Relaxed structures from a DFT study of a Ge vacancy near the interface of SiO2 on Si0.75Ge0.25(110) strained to Si

They can include metastable forms and reference structures, such as a clean host or a free molecule. Learned potentials proposed many of the starting structures, and made any amorphous part.

A periodic cell (Ge23H6O73Si128), relaxed in r2SCAN:
230
Lattice="10.8886 0 0 0 11.5491 0 -0.1192 0.8476 31.2664" pbc="T T T"
Si 1.506 0.313 0.634
Si 7.943 2.146 0.63
Si 1.503 4.074 0.552
Si 7.97 6.07 0.644
Si 2.857 6.018 0.68
Si 1.469 7.89 0.65
Si 2.735 9.869 0.72
Si 6.63 0.205 0.838
Si 2.907 2.193 0.791
Si 6.694 4.119 0.84
Si 8.076 9.926 0.805
Si 6.712 8.024 0.856
Si 0.011 0.27 2.518
Si 9.499 2.167 2.463
Si 0.021 4.087 2.467
Si 9.502 5.995 2.475
Ge 0.019 7.924 2.572
Si 9.538 9.896 2.63
Si 4.036 6.016 2.71
Si 3.998 9.877 2.711
Si 5.362 0.217 2.786
Si 4.061 2.151 2.801
Ge 5.416 4.093 2.816
Ge 5.403 7.965 2.811
Si 8.171 2.145 4.478
Si 1.295 4.112 4.499
Si 8.213 5.999 4.509
Si 1.249 0.225 4.558
Si 6.792 0.242 4.631
Si 2.677 6.002 4.601
Si 1.308 7.901 4.613
Ge 8.196 9.858 4.623
Ge 2.626 2.152 4.659
Si 6.868 4.083 4.666
Si 6.833 7.9 4.691
Ge 2.656 9.857 4.656
Si -0.019 0.185 6.532
Ge 9.482 2.106 6.492
Ge -0.002 4.086 6.512
Si 4.09 5.982 6.502
Si 9.515 6.028 6.48
Si 5.468 0.194 6.581
Ge 4.084 2.145 6.611
Si 5.479 4.082 6.56
Si -0.008 7.921 6.561
Si 5.443 7.913 6.592
Si 4.087 9.839 6.593
Si 9.528 9.831 6.605
Ge 8.134 5.99 8.431
Si 8.141 2.109 8.48
Si 1.348 4.026 8.507
Si 6.797 4.022 8.489
Ge 2.731 5.976 8.469
Si 1.352 7.922 8.494
Si 6.765 7.939 8.547
Si 2.75 9.803 8.542
Si 8.168 9.826 8.533
Ge 1.353 11.745 8.507
Si 6.805 11.735 8.514
Si 2.728 2.139 8.568
Si 9.476 2.091 10.427
Si -0.018 3.995 10.431
Si 4.124 5.996 10.397
Ge 9.544 5.982 10.411
Si 0.026 7.928 10.446
Si 4.054 2.103 10.503
Ge 5.451 4.034 10.453
Si 5.46 7.914 10.511
Si 4.046 9.776 10.522
Si 9.53 9.814 10.467
Si -0.024 11.739 10.482
Ge 5.453 11.698 10.498
Ge 2.722 5.968 12.289
Si 2.7 2.104 12.419
Si 8.097 2.072 12.358
Si 1.335 4.018 12.356
Si 6.794 4.019 12.419
Ge 8.146 5.985 12.406
Si 1.34 7.899 12.407
Si 1.361 11.722 12.405
Si 6.753 7.93 12.496
Si 2.703 9.8 12.476
Ge 8.282 9.753 12.52
Si 6.79 11.669 12.499
Si 4.078 2.103 14.331
Ge 9.504 2.088 14.262
Si -0.008 4.011 14.287
Si 5.43 4.021 14.324
Ge 4.079 6.004 14.304
Si 9.597 5.976 14.296
Ge 0.044 11.685 14.41
Si 5.344 11.681 14.401
Si 0.307 7.667 14.508
Si 5.393 7.981 14.45
Si 9.711 9.634 14.527
Si 3.862 9.775 14.561
Si 2.415 6.23 15.976
Si 1.468 4.1 16.11
Si 6.789 4.112 16.216
Ge 8.151 6.076 16.185
Si 2.83 2.178 16.3
Ge 8.179 2.158 16.273
Si 8.146 9.852 16.296
Si 6.774 11.759 16.255
Si 6.704 8.001 16.425
Si 1.307 11.903 16.435
Si 2.389 9.805 16.665
Si 9.729 6.138 17.948
Si 0.215 4.249 18.032
Si 3.825 6.147 17.973
Si 5.413 4.296 18.096
Si 0.149 8.264 18.084
Si 4.199 2.272 18.233
Si 9.601 2.465 18.194
Si 9.462 10.032 18.203
Si 5.45 11.813 18.196
Si 5.225 7.99 18.366
Si 10.795 11.952 18.354
Si 3.918 10.022 18.455
O 8.523 3.045 19.304
O 8.793 5.794 19.294
H 3.281 2.244 19.413
O 6.398 4.588 19.404
O 3.036 6.014 19.413
O 1.023 4.337 19.487
O 6.44 11.688 19.506
O 8.555 10.068 19.589
O 0.843 11.67 19.685
Si 7.966 4.487 19.82
O 5.972 7.653 19.819
O 3.134 10.357 19.877
Si 1.893 5.393 20.366
Si 0.317 8.026 20.422
Si 7.433 10.84 20.454
Si 1.746 10.726 20.652
O 1.003 6.625 20.916
H 9.822 7.99 20.936
O 1.038 9.334 21.07
Si 6.046 8.206 21.335
O 6.633 9.713 21.291
O 8.174 4.433 21.399
O 8.079 11.904 21.485
O 2.528 4.619 21.626
O 4.575 8.294 22.021
O 1.937 11.533 22.023
O 6.931 7.253 22.326
O 4.958 4.057 22.528
O 3.092 2.188 22.575
Si 3.361 3.78 22.701
O 6.641 2.105 22.928
Si 8.694 4.727 22.88
Si 7.699 0.891 22.964
O 9.183 6.274 23.042
Si 2.087 1.08 23.192
O 9.911 3.769 23.317
Si 8.064 7.359 23.503
O 0.715 1.811 23.641
Si 6.09 3.487 23.551
Si 4.404 8.425 23.627
O 8.367 8.956 23.649
O 9.044 1.314 23.727
O 7.365 4.458 23.788
O 6.976 11.258 23.766
O 3.163 9.368 24.008
Si 10.183 2.38 24.117
O 2.947 4.145 24.237
O 4.094 6.943 24.221
O 5.777 9.021 24.265
Si 7.188 9.809 24.407
O 2.687 11.886 24.508
H 0.356 9.337 24.866
O 0.775 10.198 24.905
O 5.342 3.313 24.989
Si 2.38 10.371 25.013
O 7.798 6.941 25.067
Si 3.904 3.852 25.524
O 10.085 2.645 25.718
Si 3.597 6.74 25.753
O 1.988 6.96 25.855
O 7.576 10.025 25.961
O 10.277 7.219 26.133
O 9.039 4.956 26.336
O 4.027 5.276 26.295
Si 8.791 6.553 26.291
H 6.604 0.771 26.543
O 3.26 2.736 26.485
O 2.885 10.108 26.538
O 4.338 7.888 26.6
Si 9.446 3.507 26.927
Si 0.794 7.08 26.935
Si 6.756 10.948 27.027
Si 4.059 9.311 27.318
O 5.325 10.278 27.262
O 8.129 2.841 27.609
O 8.126 7.102 27.653
O 1.384 1.355 27.788
Si 2.66 2.334 27.919
O 0.841 5.832 27.935
O 1.036 8.369 27.866
O 10.482 3.625 28.171
O 7.503 10.935 28.46
O 9.886 12.074 28.573
O 2.182 3.687 28.681
O 9.708 9.471 28.706
O 3.755 1.538 28.813
Si 0.786 4.496 28.817
O 7.407 4.982 28.931
O 3.832 8.898 28.874
Si 7.468 3.382 28.989
Si 7.426 6.582 29.005
Si 0.564 12.166 28.967
O 5.943 2.877 29.088
O 5.911 7.157 29.092
Si 0.384 9.225 29.053
O 1.139 10.658 29.135
Si 8.957 10.851 29.105
Si 4.806 2.09 29.91
Si 4.751 7.991 29.862
O 8.325 2.919 30.301
O 8.317 7.008 30.305
O 0.696 1.364 30.402
O 0.543 4.842 30.381
O 0.504 8.531 30.507
O 3.774 6.965 30.652
O 8.885 10.911 30.715
O 5.515 0.917 30.771
O 3.993 3.059 30.918
O 5.5 8.991 30.889
H 3.569 10.738 30.854
H 5.596 5.017 30.993

A periodic cell (Ge23H6O73Si128, charge +1, net moment 1 μB), relaxed in r2SCAN:
230
Lattice="10.8886 0 0 0 11.5491 0 -0.1192 0.8476 31.2664" pbc="T T T"
Si 1.489 4.083 0.533
Si 1.475 0.316 0.605
Si 7.909 2.148 0.618
Si 7.94 6.068 0.622
Si 1.44 7.892 0.64
Si 2.837 6.027 0.667
Si 2.702 9.872 0.699
Si 6.609 0.202 0.839
Si 2.884 2.193 0.761
Si 6.658 4.122 0.822
Si 6.688 8.027 0.83
Si 8.054 9.925 0.789
Si 9.468 2.183 2.445
Si -0.008 4.1 2.441
Si 9.472 6.007 2.449
Si 10.868 0.286 2.491
Ge -0.01 7.934 2.562
Si 9.516 9.907 2.608
Si 4.001 6.033 2.704
Si 3.96 9.891 2.692
Si 5.324 0.229 2.774
Si 4.024 2.164 2.778
Ge 5.377 4.107 2.797
Ge 5.368 7.981 2.783
Si 1.204 0.251 4.532
Si 8.131 2.169 4.456
Si 1.252 4.134 4.476
Si 8.174 6.021 4.472
Si 6.758 0.263 4.611
Ge 2.582 2.175 4.629
Si 6.829 4.107 4.646
Si 2.635 6.023 4.593
Si 1.269 7.922 4.606
Ge 2.611 9.881 4.636
Ge 8.161 9.881 4.59
Si 6.798 7.926 4.659
Si 9.468 6.059 6.44
Si 10.823 0.22 6.508
Ge 9.422 2.138 6.48
Si 5.431 4.111 6.537
Ge 10.837 4.114 6.485
Si 4.05 6.017 6.49
Si 5.423 0.224 6.552
Ge 4.044 2.175 6.571
Si 5.4 7.946 6.556
Si 10.832 7.95 6.554
Si 4.044 9.87 6.565
Si 9.484 9.864 6.571
Ge 8.068 6.024 8.369
Ge 1.323 0.241 8.47
Si 8.072 2.146 8.473
Si 2.697 2.185 8.528
Si 1.316 4.068 8.464
Si 6.726 4.071 8.476
Ge 2.69 6.014 8.464
Si 1.312 7.96 8.484
Si 6.708 7.98 8.512
Si 2.704 9.837 8.517
Si 8.113 9.865 8.485
Si 6.733 11.762 8.498
Ge 9.494 6.014 10.314
Si 9.466 2.155 10.376
Si -0.032 4.05 10.385
Si 4.035 6.072 10.427
Si -0.035 7.952 10.436
Si 9.493 9.867 10.392
Si 10.834 11.786 10.438
Si 4.016 2.17 10.467
Ge 5.404 4.109 10.473
Si 5.396 7.96 10.479
Si 3.92 9.777 10.54
Ge 5.354 11.725 10.478
Si 8.127 2.181 12.313
Si 1.335 4.03 12.309
Si 2.697 2.117 12.388
Si 6.804 4.118 12.416
Ge 2.636 6.019 12.363
Ge 8.19 6.075 12.353
Si 6.729 7.971 12.423
Ge 8.168 9.857 12.379
Si 1.324 11.753 12.362
Si 6.763 11.828 12.416
Si 2.52 9.733 12.527
Si 1.01 7.798 12.552
Si 9.873 6.381 14.045
Ge 9.514 2.296 14.239
Si 0.059 4.234 14.246
Si 4.078 2.182 14.294
Si 5.447 4.095 14.327
Ge 4.084 6.08 14.329
Si 5.4 11.797 14.321
Si 5.432 8.033 14.394
Si 3.99 9.889 14.402
Si 9.447 9.943 14.375
Ge 0.03 11.804 14.361
Ge 8.312 6.209 16.011
Si 1.472 4.136 16.125
Si 2.798 2.199 16.243
Si 6.881 4.228 16.172
Si 6.783 11.868 16.218
Ge 8.226 2.24 16.261
Si 2.694 6.103 16.251
Si 8.104 9.921 16.272
Si 6.735 8.029 16.369
Si 2.707 9.937 16.404
Si 1.363 11.882 16.352
Si 1.348 8.033 16.483
Si 9.592 5.99 17.984
Si 4.212 2.26 18.132
Si 0.224 4.219 18.055
Si 5.53 4.211 18.137
Si 9.679 2.368 18.188
Si 4.043 6.042 18.17
Si 9.437 9.998 18.188
Si 5.504 11.836 18.193
Si 10.718 8.019 18.266
Si -0.021 11.85 18.283
Si 5.325 7.975 18.365
Si 4.039 10.02 18.387
O 8.56 5.564 19.2
H 3.348 2.311 19.351
O 8.636 2.82 19.381
O 6.39 4.175 19.549
O 1.089 4.356 19.462
O 6.489 11.775 19.507
O 3.169 5.969 19.557
O 8.54 10.104 19.568
O 0.891 11.608 19.629
O 6.107 7.685 19.801
O 3.179 10.327 19.768
Si 7.971 4.216 19.888
Si 1.956 5.346 20.419
Si 7.442 10.883 20.464
Si 0.32 7.95 20.555
Si 1.815 10.682 20.593
O 1.058 6.566 20.983
O 1.135 9.275 20.998
H 9.893 7.982 21.217
Si 6.111 8.216 21.33
O 6.628 9.752 21.282
O 8.303 4.294 21.436
O 8.111 11.909 21.511
O 2.518 4.516 21.666
O 4.629 8.236 21.995
O 1.992 11.495 21.96
O 7.01 7.256 22.293
O 3.143 2.118 22.598
O 4.977 4.018 22.561
Si 3.387 3.71 22.739
Si 8.751 4.667 22.926
Si 7.724 0.864 23.003
O 6.654 2.066 22.975
O 9.218 6.223 23.043
Si 2.114 1.011 23.171
O 9.973 3.741 23.4
Si 8.111 7.324 23.503
O 0.738 1.738 23.622
Si 6.112 3.455 23.587
Si 4.44 8.363 23.605
O 8.414 8.919 23.673
O 9.066 1.289 23.764
O 7.392 4.425 23.793
O 7.013 11.21 23.779
O 3.193 9.302 23.97
Si 10.231 2.326 24.155
O 4.122 6.886 24.21
O 5.813 8.964 24.235
O 2.96 4.082 24.265
Si 7.216 9.759 24.418
O 2.691 11.799 24.48
O 0.777 10.108 24.817
H 0.339 9.257 24.88
O 5.369 3.3 25.03
Si 2.376 10.283 24.972
O 7.815 6.89 25.055
Si 3.92 3.819 25.556
Si 3.616 6.714 25.746
O 10.135 2.58 25.759
O 2.011 6.968 25.85
O 7.565 9.97 25.98
O 10.288 7.176 26.115
O 9.059 4.905 26.324
O 4.022 5.252 26.312
Si 8.806 6.502 26.282
H 6.628 0.745 26.508
O 3.28 2.698 26.511
O 2.847 10.023 26.505
O 4.378 7.865 26.575
Si 9.458 3.461 26.937
Si 0.805 7.046 26.922
Si 6.738 10.927 27.013
O 5.284 10.296 27.221
Si 4.055 9.281 27.288
O 8.124 2.81 27.603
O 8.134 7.055 27.64
O 1.369 1.32 27.773
Si 2.648 2.29 27.929
O 0.87 5.771 27.886
O 1.002 8.32 27.883
O 10.467 3.595 28.199
O 7.463 10.914 28.459
O 9.857 12.048 28.544
O 2.171 3.637 28.702
O 9.67 9.447 28.699
O 3.728 1.487 28.834
Si 0.786 4.468 28.811
O 3.823 8.873 28.843
O 7.372 4.954 28.918
Si 0.534 12.138 28.945
Si 7.447 3.355 28.972
Si 7.413 6.554 28.987
Si 0.344 9.197 29.049
O 5.925 2.836 29.067
O 5.903 7.143 29.077
O 1.103 10.629 29.124
Si 8.924 10.833 29.089
Si 4.742 7.981 29.841
Si 4.791 2.062 29.904
O 8.296 2.907 30.296
O 8.3 6.982 30.29
O 0.657 1.346 30.378
O 0.537 4.86 30.363
O 0.456 8.522 30.514
O 3.765 6.968 30.65
O 8.86 10.912 30.701
O 5.497 0.896 30.776
H 3.544 10.733 30.84
O 3.988 3.047 30.91
O 5.485 8.995 30.857
H 5.561 5.02 30.976

A periodic cell (Ge23H6O73Si128, charge +1, net moment 1 μB), relaxed in r2SCAN:
230
Lattice="10.8886 0 0 0 11.5491 0 -0.1192 0.8476 31.2664" pbc="T T T"
Si 1.515 4.107 0.546
Si 1.504 0.334 0.624
Si 7.947 2.168 0.629
Si 7.98 6.088 0.636
Si 2.871 6.047 0.679
Si 1.475 7.912 0.661
Si 2.738 9.893 0.707
Si 2.91 2.215 0.774
Si 6.699 4.143 0.84
Si 8.084 9.945 0.813
Si 6.643 0.225 0.85
Si 6.725 8.044 0.852
Si 0.02 0.31 2.515
Si 9.51 2.208 2.455
Si 0.033 4.126 2.461
Si 9.512 6.032 2.471
Ge 0.029 7.96 2.58
Si 9.555 9.933 2.628
Si 4.045 6.053 2.711
Si 4.006 9.912 2.695
Si 5.364 0.255 2.785
Si 4.061 2.188 2.79
Ge 5.419 4.128 2.813
Ge 5.41 8 2.803
Si 1.257 0.275 4.549
Si 8.178 2.197 4.465
Si 1.304 4.163 4.493
Si 8.219 6.046 4.5
Si 6.803 0.294 4.62
Si 2.685 6.051 4.601
Si 1.318 7.949 4.615
Ge 2.663 9.906 4.638
Ge 8.203 9.909 4.611
Ge 2.632 2.203 4.65
Si 6.875 4.132 4.662
Si 6.844 7.951 4.679
Si -0.017 0.248 6.517
Ge 9.488 2.172 6.478
Ge 0.004 4.148 6.501
Si 4.102 6.045 6.499
Si 9.521 6.089 6.473
Si 5.478 0.259 6.565
Ge 4.095 2.209 6.596
Si 5.488 4.146 6.557
Si -0.006 7.982 6.556
Si 5.453 7.974 6.576
Si 4.1 9.902 6.565
Si 9.534 9.893 6.591
Ge 8.142 6.063 8.426
Ge 1.365 0.272 8.481
Si 6.815 0.267 8.495
Si 2.735 2.217 8.546
Si 8.148 2.191 8.466
Si 1.36 4.105 8.489
Si 6.799 4.102 8.492
Ge 2.741 6.05 8.466
Si 1.362 7.996 8.484
Si 6.772 8.01 8.532
Si 2.759 9.878 8.505
Si 8.17 9.898 8.511
Si 9.5 2.192 10.398
Si 0.006 4.086 10.416
Si 4.109 6.084 10.413
Ge 9.562 6.064 10.409
Si 0.033 8.015 10.434
Si 9.538 9.901 10.438
Si -0.02 11.827 10.447
Si 4.051 2.2 10.484
Ge 5.451 4.129 10.46
Si 5.458 7.99 10.487
Si 4.062 9.866 10.47
Ge 5.45 11.803 10.463
Si 8.137 2.196 12.328
Ge 2.711 6.061 12.324
Si 2.696 2.197 12.399
Si 1.332 4.113 12.361
Si 6.796 4.113 12.43
Ge 8.168 6.069 12.403
Si 1.346 8.014 12.414
Si 2.717 9.911 12.402
Ge 8.235 9.864 12.446
Si 1.359 11.819 12.365
Si 6.822 11.818 12.431
Si 6.768 7.998 12.458
Si 4.057 2.189 14.315
Ge 9.509 2.223 14.258
Si 0.008 4.141 14.304
Si 5.424 4.089 14.345
Ge 4.078 6.086 14.335
Ge 0.016 11.797 14.346
Si 5.436 11.842 14.341
Si 9.578 6.081 14.35
Si 0.128 7.922 14.412
Si 5.439 8.032 14.411
Si 4.045 9.921 14.362
Si 9.593 9.817 14.462
Si 1.418 4.172 16.181
Ge 8.098 6.078 16.222
Si 2.586 6.196 16.161
Si 2.782 2.213 16.276
Ge 8.198 2.216 16.283
Si 6.737 4.125 16.273
Si 8.104 9.905 16.285
Si 6.777 11.832 16.26
Si 6.694 8.034 16.41
Si 2.775 10.078 16.351
Si 1.287 11.894 16.363
Si 0.169 4.227 18.124
Si 9.516 5.984 18.095
Si 3.892 6.088 18.134
Si 4.092 2.222 18.227
Si 9.619 2.375 18.223
Si 5.381 4.187 18.203
Si 9.391 10.003 18.216
Si 5.435 11.832 18.192
Si 10.817 11.855 18.323
Si 5.269 7.96 18.373
Si 10.62 8.016 18.409
Si 3.957 9.977 18.387
H 3.174 2.187 19.404
O 8.517 2.818 19.369
O 8.573 5.561 19.386
O 1.014 4.363 19.545
O 3.021 6.054 19.524
O 6.352 11.717 19.547
O 6.306 4.246 19.573
O 8.48 10.146 19.582
O 0.835 11.608 19.67
O 6.042 7.68 19.811
O 3.11 10.316 19.756
Si 7.884 4.203 19.949
Si 1.89 5.383 20.466
Si 7.368 10.879 20.491
Si 1.772 10.683 20.623
Si 0.246 7.965 20.678
O 0.99 6.572 21.087
O 1.108 9.284 21.065
Si 6.07 8.194 21.349
O 6.605 9.722 21.317
H 9.872 8.041 21.431
O 8.175 4.17 21.51
O 8.024 11.933 21.516
O 2.557 4.563 21.669
O 4.591 8.226 22.017
O 2.007 11.514 21.968
O 6.966 7.223 22.302
O 3.122 2.152 22.61
O 4.98 4.029 22.611
Si 3.384 3.741 22.763
Si 7.69 0.857 23.032
Si 8.706 4.618 22.955
O 9.17 6.176 23.016
O 6.604 2.041 23.055
Si 2.114 1.026 23.185
O 9.961 3.722 23.403
Si 8.088 7.293 23.495
O 0.726 1.725 23.636
Si 4.424 8.36 23.629
Si 6.091 3.445 23.653
O 8.401 8.887 23.656
O 9.051 1.277 23.762
O 7.013 11.182 23.801
O 7.386 4.389 23.882
O 3.19 9.311 24.002
Si 10.217 2.311 24.165
O 4.109 6.885 24.237
O 5.809 8.943 24.248
O 2.941 4.108 24.286
Si 7.218 9.727 24.426
O 2.702 11.815 24.489
O 0.78 10.136 24.843
H 0.34 9.287 24.93
Si 2.38 10.305 24.997
O 5.334 3.303 25.084
O 7.823 6.877 25.058
Si 3.885 3.836 25.588
O 10.125 2.571 25.768
Si 3.606 6.727 25.775
O 2.003 6.987 25.864
O 7.585 9.93 25.986
O 10.292 7.2 26.131
O 9.09 4.917 26.337
O 3.997 5.265 26.349
Si 8.816 6.51 26.291
H 6.706 0.731 26.503
O 3.236 2.714 26.531
O 2.852 10.049 26.53
O 4.371 7.879 26.597
Si 9.47 3.467 26.948
Si 0.805 7.059 26.943
Si 6.773 10.91 27.011
O 5.299 10.317 27.193
Si 4.068 9.307 27.3
O 8.132 2.827 27.613
O 8.143 7.066 27.645
O 1.371 1.326 27.808
O 0.87 5.777 27.897
O 1.02 8.325 27.911
Si 2.644 2.302 27.963
O 10.48 3.598 28.211
O 7.477 10.884 28.467
O 9.863 12.047 28.561
O 2.174 3.648 28.741
O 9.688 9.442 28.722
Si 0.789 4.48 28.833
O 3.743 1.507 28.852
O 7.388 4.973 28.933
O 3.862 8.916 28.863
Si 7.462 3.374 28.985
Si 7.434 6.573 29.001
Si 0.536 12.144 28.977
O 5.94 2.856 29.076
O 5.929 7.172 29.091
Si 0.362 9.202 29.078
Si 8.936 10.826 29.106
O 1.113 10.637 29.154
Si 4.812 2.081 29.919
Si 4.772 8.011 29.858
O 8.319 2.925 30.302
O 8.329 7 30.299
O 0.658 1.353 30.408
O 0.543 4.882 30.384
O 0.48 8.529 30.542
O 3.789 6.995 30.655
O 8.877 10.917 30.715
O 5.529 0.919 30.788
H 3.569 10.757 30.839
O 4.016 3.068 30.926
O 5.517 9.015 30.883
H 5.596 5.044 30.998

A periodic cell (Ge23H6O73Si128, charge +2), relaxed in r2SCAN:
230
Lattice="10.8886 0 0 0 11.5491 0 -0.1192 0.8476 31.2664" pbc="T T T"
Si 1.494 4.096 0.527
Si 1.482 0.329 0.595
Si 7.919 2.162 0.613
Si 7.951 6.081 0.617
Si 1.451 7.904 0.628
Si 2.848 6.037 0.659
Si 2.711 9.885 0.684
Si 6.619 0.218 0.836
Si 2.891 2.206 0.755
Si 6.67 4.138 0.818
Si 6.696 8.041 0.824
Si 8.062 9.939 0.783
Si 9.481 2.205 2.437
Si 0.005 4.12 2.439
Si 9.483 6.027 2.45
Si -0.009 0.303 2.485
Ge 0.002 7.952 2.551
Si 9.528 9.926 2.599
Si 4.012 6.051 2.697
Si 3.972 9.91 2.675
Si 5.334 0.248 2.769
Si 4.034 2.184 2.773
Ge 5.39 4.124 2.793
Ge 5.379 7.995 2.779
Si 8.146 2.19 4.445
Si 1.219 0.275 4.521
Si 1.268 4.158 4.47
Si 8.188 6.041 4.476
Si 6.772 0.287 4.599
Ge 2.598 2.196 4.626
Si 6.842 4.13 4.643
Si 2.651 6.043 4.587
Si 1.286 7.944 4.587
Ge 2.627 9.899 4.621
Ge 8.173 9.901 4.58
Si 6.81 7.948 4.654
Si 9.485 6.082 6.447
Si 10.838 0.241 6.496
Si 5.442 0.253 6.542
Ge 9.443 2.168 6.464
Si 5.45 4.136 6.537
Ge 10.857 4.138 6.479
Si 4.067 6.041 6.484
Si 10.846 7.974 6.532
Si 4.066 9.899 6.543
Ge 4.06 2.203 6.57
Si 5.415 7.968 6.553
Si 9.497 9.888 6.56
Ge 8.098 6.052 8.393
Si 1.341 7.988 8.444
Ge 1.335 0.27 8.458
Si 6.766 0.254 8.476
Si 2.71 2.212 8.524
Si 8.103 2.179 8.458
Si 1.326 4.091 8.464
Si 6.749 4.102 8.476
Ge 2.702 6.033 8.458
Si 6.73 8.004 8.505
Si 2.724 9.87 8.49
Si 8.129 9.892 8.477
Si 9.477 2.181 10.373
Si -0.021 4.075 10.39
Ge 9.523 6.046 10.357
Si 4.059 6.092 10.41
Si -0.017 7.999 10.397
Si 9.5 9.901 10.389
Si -0.041 11.813 10.426
Si 4.021 2.199 10.471
Ge 5.421 4.128 10.471
Si 5.415 7.981 10.468
Si 4 9.84 10.469
Ge 5.399 11.785 10.451
Si 8.137 2.193 12.31
Si 1.317 4.072 12.328
Si 1.272 7.95 12.341
Si 1.331 11.796 12.35
Si 2.688 2.162 12.394
Si 6.809 4.121 12.428
Ge 2.666 6.027 12.365
Ge 8.18 6.1 12.378
Si 6.727 7.992 12.425
Ge 8.176 9.868 12.38
Si 6.779 11.835 12.412
Si 2.644 9.855 12.451
Ge 9.513 2.253 14.241
Si 9.679 6.278 14.246
Si 4.067 2.182 14.3
Si 5.442 4.085 14.336
Si 0.039 4.225 14.278
Ge 4.103 6.08 14.329
Ge 0.022 11.745 14.348
Si 5.412 11.815 14.319
Si 5.433 8.039 14.4
Si 9.487 9.813 14.368
Si 4.016 9.908 14.388
Ge 8.172 6.128 16.133
Si 1.447 4.095 16.154
Si 6.804 4.142 16.232
Si 2.696 6.041 16.236
Si 6.783 11.835 16.218
Si 2.79 2.171 16.256
Ge 8.219 2.208 16.264
Si 8.105 9.888 16.256
Si 1.335 11.867 16.348
Si 6.696 8.022 16.397
Si 2.685 9.935 16.366
Si 1.421 7.977 16.582
Si 9.544 5.949 18.036
Si 0.198 4.194 18.086
Si 4.157 2.203 18.182
Si 9.649 2.347 18.198
Si 5.471 4.148 18.198
Si 4.014 6.015 18.19
Si 10.679 7.992 18.241
Si 9.42 9.992 18.182
Si 5.48 11.8 18.183
Si -0.039 11.84 18.289
Si 5.29 7.952 18.38
Si 4.002 9.983 18.386
O 8.574 5.543 19.301
H 3.267 2.194 19.381
O 8.583 2.794 19.367
O 1.06 4.329 19.492
O 6.454 11.718 19.498
O 6.364 4.174 19.585
O 3.107 5.977 19.55
O 8.527 10.083 19.56
O 0.868 11.607 19.635
O 6.083 7.664 19.803
O 3.137 10.304 19.752
Si 7.946 4.181 19.933
Si 1.923 5.332 20.441
Si 7.426 10.855 20.466
Si 0.287 7.933 20.553
Si 1.787 10.674 20.597
O 1.01 6.551 20.987
O 1.088 9.265 20.978
H 9.832 7.97 21.153
Si 6.094 8.189 21.339
O 6.627 9.718 21.283
O 8.285 4.2 21.477
O 8.089 11.9 21.494
O 2.517 4.524 21.681
O 4.609 8.222 21.993
O 1.982 11.475 21.962
O 6.987 7.221 22.294
O 3.125 2.112 22.579
O 4.973 4.004 22.57
Si 3.382 3.7 22.749
Si 8.744 4.636 22.95
Si 7.717 0.853 22.995
O 6.642 2.049 22.977
O 9.2 6.199 23.019
Si 2.11 1.001 23.171
O 9.982 3.735 23.426
Si 8.098 7.298 23.497
O 0.734 1.72 23.625
Si 6.105 3.436 23.599
Si 4.428 8.351 23.607
O 9.064 1.281 23.743
O 8.404 8.894 23.652
O 7.387 4.403 23.82
O 7.016 11.19 23.765
O 3.182 9.29 23.97
Si 10.228 2.308 24.163
O 4.117 6.873 24.211
O 5.807 8.952 24.224
O 2.953 4.064 24.273
Si 7.214 9.74 24.407
O 2.701 11.79 24.472
O 0.774 10.117 24.814
H 0.323 9.279 24.935
O 5.361 3.278 25.037
Si 2.374 10.279 24.973
O 7.819 6.871 25.051
Si 3.917 3.808 25.564
O 10.125 2.551 25.767
Si 3.618 6.705 25.75
O 2.013 6.956 25.853
O 7.568 9.952 25.968
O 10.293 7.175 26.108
O 9.075 4.898 26.321
O 4.026 5.243 26.314
Si 8.815 6.493 26.279
H 6.644 0.735 26.488
O 3.277 2.692 26.521
O 2.846 10.019 26.504
O 4.379 7.86 26.574
Si 9.46 3.451 26.938
Si 0.806 7.043 26.922
Si 6.744 10.917 26.998
O 5.287 10.294 27.205
Si 4.058 9.28 27.281
O 8.121 2.813 27.602
O 8.145 7.053 27.635
O 1.369 1.32 27.775
Si 2.646 2.291 27.939
O 0.861 5.774 27.893
O 1.005 8.323 27.877
O 10.469 3.588 28.2
O 7.464 10.906 28.447
O 9.857 12.049 28.537
O 2.169 3.639 28.711
O 9.671 9.445 28.699
O 3.725 1.49 28.848
Si 0.783 4.467 28.812
O 3.83 8.88 28.84
O 7.378 4.962 28.927
Si 0.531 12.14 28.943
Si 7.448 3.362 28.97
Si 7.423 6.562 28.984
Si 0.347 9.198 29.043
O 5.926 2.846 29.066
O 5.917 7.156 29.076
O 1.102 10.631 29.128
Si 8.924 10.832 29.079
Si 4.753 7.991 29.835
Si 4.795 2.071 29.905
O 8.301 2.913 30.294
O 8.311 6.996 30.288
O 0.652 1.351 30.376
O 0.533 4.862 30.366
O 0.464 8.521 30.509
O 3.779 6.977 30.649
O 8.86 10.92 30.692
O 5.505 0.908 30.778
H 3.554 10.751 30.826
O 4.001 3.062 30.915
O 5.491 9.007 30.857
H 5.567 5.035 30.977
